Computed values

r2SCAN+rVV10 predicts that BaCdAsF (space group P4/nmm) (remark: doubtful: it includes the strain energy of another functional's geometry) has a formation energy per atom of -2.12 eV/atom.